Calculated properties

Compound  Case  Functional  Remark  Energy of the initial state relative to the neutral dangling bond alone, H2 in the gas and a hole at the valence edge of 4H-SiC [eV]  Energy of the transition state relative to the neutral dangling bond alone, H2 in the gas and a hole at the valence edge of 4H-SiC [eV]  Energy of the final state relative to the neutral dangling bond alone, H2 in the gas and a hole at the valence edge of 4H-SiC [eV]
threefold-coordinated Si atom with one dangling bond and three C neighbours, near the interface between SiO2 and 4H-SiC(11-20)  0.8 Å into the 4H-SiC from interface 2, total charge +1, reaction: Si-H + H on an anion → bare Si + H2  HSE06  one path at one site in one model; the H2 is bound to the site; this method missed its lab check  -2.30  -1.28  -1.42